Simulation summary

Formula	Symmetry	Case	Method	Remark	Result
Pt$_{2}$B	Fddd	-	LAK	-	DOS near E$_{F}$ (about ±0.4 eV) 0.279 states/eV per atom
LaAgOSe	P4/nmm	-	vdW-DF2	-	average volume per atom 22.2 Å^3/atom
Ti$_{3}$GaN	P4/mbm	(1 0 0) facet, 11.3 Å film	r2SCAN meta-GGA	-	surface energy σ 2.22 J m⁻²
rock-salt InTe	-	Be$_{\mathrm{In}}$ defect, 1 in 16	MACE-MPA-0 (machine-learned potential)	-	substitutional energy 0.88 eV
HfZrTiS6	P3m1	P replacing S (PS) (site 1 of 6), 1 out of 24	DFT-LDA	doubtful: it includes the strain energy of another functional's geometry	substitutional energy 2.51 eV
Pb$_{3}$SnSe$_{3}$Te	P4mm	(1 1 0) facet, 9.4 Å film	HISS	-	electron affinity (EA) 3.71 eV
AuSn$_{5}$Sb$_{4}$	I4/mmm	(1 0 0) facet, 4.2 Å film	DFT (PBEsol)	-	surface energy σ 0.40 J m⁻²
Ti$_{2}$Al	P$\bar{6}$2m	(10$\bar{1}$0) facet, 8.7 Å film	r2SCAN+D3(BJ)-ATM	-	WF 3.38 eV
In$_{2}$Ga$_{3}$P$_{2}$Sb$_{3}$	Cm	Cd$_{\mathrm{In}}$ defect (next to 2 P and 2 Sb), 1 in 6	HSE06 hybrid DFT	-	calculated maximum gap around the Fermi energy 0.498 eV; calculated ε(lowest unoccupied) − ε(highest occupied) 0.000 eV
Sn$_{2}$SiGe$_{3}$	I$\bar{4}$m2	v$_{\mathrm{Ge}}^{0}$ defect (next to 4 Sn), 30-atom cell, from the pure elements	rev-vdW-DF2	doubtful: it includes the strain energy of another functional's geometry	ΔE$_{f}$ 0.62 eV
Fe$_{2}$Ni$_{9}$As	P4/mmm	-	PBEsol+DMFT	-	largest paramagnetic-state d-shell local moment at long times 2.547 Bohr magnetons; largest instantaneous d-shell magnetic moment 2.763 Bohr magnetons
Sc$_{4}$AsTe$_{4}$	C2/m	(0 1 0) facet, 8.0 Å film	DFT (PBEsol)	-	WF 4.11 eV
ZrS2	R-3m	sheet, 3 layers	HSE06+D3	-	cleavage energy E$_{cl}$ 0.24 J m⁻²
TlCu3Se2	-	(100) film, about 14 Å thick, with S for the outermost Se	optPBE-vdW	-	calculated minimum direct band gap 0.285 eV
YSc$_{2}$Al	P4mm	Sn$_{\mathrm{Al}}$ defect, 1 in 8	r2SCAN meta-GGA	-	length of lattice vector a 3.378 Å; unit-cell edge length c 8.592 Å; average of the 12 shortest interatomic distances from the doping site 3.210 Å; relative variation of the volume per atom 0.628 %
La2PdO2	I4/mmm	(100) surface, 5.9 Å film	r2SCAN meta-GGA	-	WF 2.70 eV
Sr2NbSbO7	Cm	-	SevenNet-l3i5 (machine-learned potential)	-	average volume per atom 14.5 Å^3/atom
Y$_{2}$Pd$_{4}$InGe$_{3}$	C222	-	HSE06 hybrid DFT	-	DOS near E$_{F}$ (about ±0.4 eV) 0.451 states/eV per atom
Mg$_{3}$Zr$_{4}$	I4/mmm	(0 0 1) facet, 16.9 Å film	DFT (PBEsol)	-	DOS near E$_{F}$ (about ±0.2 eV) 1.114 states/eV per atom
Ti$_{3}$Ta$_{3}$Si$_{4}$	C2	Ti$_{\mathrm{Ta}}^{0}$ defect (6-fold site), 30-atom cell	DFT (PBEsol)	doubtful: it relaxed to a cell whose proportions differ from the given one's by over 8%	DOS near E$_{F}$ (about ±0.4 eV) 0.407 states/eV per atom
L12 NbRh$_{3}$	-	Sb$_{\mathrm{Nb}}$ defect, 25% Sb	r2SCAN meta-GGA	-	DOS near E$_{F}$ (about ±0.4 eV) 0.655 states/eV per atom
Ag$_{2}$HgSiS$_{3}$Se	Cm	-	PET-MAD-S 1.6 (machine-learned potential)	-	formation enthalpy -0.41 eV/atom
Cu$_{2}$Ni$_{3}$Ge$_{2}$	R$\bar{3}$m	(0001) facet, 12.3 Å film	HSE12s	doubtful: it includes the strain energy of another functional's geometry	surface energy σ 1.02 J m⁻²
Ca$_{2}$CoC$_{2}$N$_{2}$	C2/c	Mn$_{\mathrm{Co}}$ defect, 1 in 4	r2SCAN meta-GGA	-	length of lattice vector a 10.93 Å; lattice constant b 7.336 Å; unit-cell edge length c 4.906 Å; average of the 4 shortest interatomic distances from the doping site 1.857 Å; relative variation of the volume per atom 0.402 %
Fe$_{2}$C	Pbcm	-	GAM	-	DOS near E$_{F}$ (about ±0.4 eV) 0.636 states/eV per atom; spin polarization near the Fermi level -47.83 %; maximum spin magnetic moment on a single atom 2.550 Bohr magnetons
CaV$_{2}$O$_{4}$	Cmcm	Ti$_{\mathrm{V}}$ defect, 1 in 12	r2SCAN meta-GGA	-	length of lattice vector a 3.055 Å; lattice constant b 9.635 Å; unit-cell edge length c 9.953 Å; average of the 6 shortest interatomic distances from the doping site 2.000 Å; relative variation of the volume per atom -0.705 %
La3YZn3Ga	R3m	-	r2SCAN meta-GGA	-	average volume per atom 25.6 Å^3/atom
PbAl$_{2}$TiO$_{6}$	C2/c	(0 0 1) facet, 11.1 Å film	vdW-DF-C09	-	electron affinity (EA) 3.54 eV
TaRuRh$_{2}$	Cmcm	-	MACE-MPA-0 (machine-learned potential)	-	shear modulus (VRH average) 124.2 GPa; Hill Young's modulus E$_{H}$ 327.2 GPa; max. Γ phonon freq. (computed cell) 237.1 cm⁻¹; mixing energy relative to TaRh$_{3}$ and TaRu$_{3}$ in the P63/mmc structure -2.681 meV atom⁻¹; Poisson's ratio from the Hill-averaged bulk and shear moduli 0.318; longitudinal wave velocity of the polycrystalline aggregate 5.828 km s⁻¹
Ru3CuAl2	P-3m1	(10-10) surface, 3.6 Å film	rev-vdW-DF2	-	DOS near E$_{F}$ (about ±0.2 eV) 1.339 states/eV per atom
LaRh2PtB	P4/mmm	neutral Pt vacancy, 30-atom cell	r2SCAN+SOC	-	DOS near E$_{F}$ (about ±0.4 eV) 0.228 states/eV per atom
LaPdAl11	C2/m	Ni substituting for Pd, 1 in 4	PET-OMat-S (machine-learned potential)	-	substitutional energy 0.61 eV